Ca6ZnGa3 in P21/m
functional: r²SCAN
shortest Ca–Zn bond length: 3.00 Å
shortest Ca–Ga bond length: 3.02 Å
nearest-neighbour Ga–Ga distance: 3.11 Å

BiNiTaO6 in P42nm
functional: r2SCAN+U
electron DOS mass mde: 2.1 m0
Nc at room temperature: 7.7e+19 per cm³
spacing of the two lowest conduction bands in the spin channel of the CBM: 0.00 eV
effective hole mass: 7.7 m0
mh* (DOS): 8.4 m0
valence band effective density of states Nv at room temperature: 6.1e+20 per cm³

Hf2Zr6Co3Au in C222
functional: r²SCAN
maximum integrated spin magnetization within an atomic sphere: 1.19 μ_B

C21H14O2S in P21
functional: r2SCAN+rVV10
sulfur electric field gradient (Vzz): -22.1 ×10²¹ V/m²
(Vxx − Vyy)/Vzz at the S site: 0.80
absolute value of eQV_zz/h at the sulfur nucleus: 37.1 MHz
highest ν_NQR(S): 20.5 MHz

Ni3IrGe4 in Pm
functional: r²SCAN
elastic constant C44: 83.4 GPa
elastic constant C55: 115 GPa
elastic constant C66: 111 GPa
elastic constant C15: 3.1 GPa
elastic constant C25: 4.1 GPa
elastic constant C35: 2.0 GPa

ZnTcF6 in R-3
functional: r²SCAN
zinc electric field gradient (Vzz): -0.58 ×10²¹ V/m²
(Vxx − Vyy)/Vzz at the Zn site: 0.00
absolute value of eQV_zz/h at the zinc nucleus: 1.70 MHz
highest ν_NQR(Zn): 0.510 MHz
technetium electric field gradient (Vzz): -0.70 ×10²¹ V/m²
(Vxx − Vyy)/Vzz at the Tc site: 0.00

Sc4RhZn2Ga in R-3m
functional: r²SCAN
CIE 1976 lightness: 73
a* (CIELAB colour): 2
b*: 4
C*: 4

SrLa6Te8 in Fm-3m
functional: r2SCAN+rVV10
ε2^inter(0.5 eV): 1.1
ε2^inter(0.75 eV): 1.6
ε2^inter(1 eV): 4.5
ε2^inter(1.25 eV): 1.9
ε2^inter(1.5 eV): 1.9
ε2^inter(2 eV): 2.2